First-principles data

Crystal	Symmetry	System	Method	Computed band gap Eg [eV]	lab value
cubic Cd3PbTe4	Pm-3m	with the lattice vectors of Hg3PbTe4	HSE06	0.00	-
Ba2FeF6	I4/mmm	no spin	HSE06	4.04	-
orthorhombic Ba2CaAu	Pmmn	biaxial ε∥ = -2.4%, (100) plane	r2SCAN	0.00	-
Y3PdZn2Al3	P-62m	-	PBEsol	0.00	-
orthorhombic HfSiO4	Cmmm	biaxial ε∥ = -1.2%, (010) plane	PBEsol	1.90	unstrained HfSiO4 (amorphous): band gap 6.0 eV
α-tetrathiafulvalene (C6H4S4)	P21/c	-	evGW@r2SCAN	3.63	-
triclinic BaAl	P-1	-	HSE06	0.00	-
trigonal InGa3P4	P3m1	biaxial ε∥ = -3%, (10-10) plane	HSEsol	1.29	-